Simulation summary

| compound | space group | method | energy of formation [eV/atom] |
|---|---|---|---|
| orthorhombic Al2(CN2)3 | Cmmm | GGA-PBE | -0.3 |